With r2SCAN+U, we obtain for CoCu3K2F12 (space group P-1) an effective density of valence states at 300 K of 1e+20 per cm³, a distance to the next valence band of its spin of 0.97 eV and a distance to the valence top of the other spin of 0.88 eV.

With r2SCAN+rVV10, we obtain for Rb2USe2Br2 (space group I4/mmm) an electrons per atom (filled shells, Rb 4p) of 6.0, a band centre from the valence band top (filled shells, Rb 4p) of -11.11 eV, an electrons per atom (filled shells, U 6d) of 2.4, an electrons per atom (filled shells, U 5f) of 2.9, a band centre from the valence band top (filled shells, U 5f) of -0.74 eV and an electrons per atom (filled shells, Se 4p) of 4.6.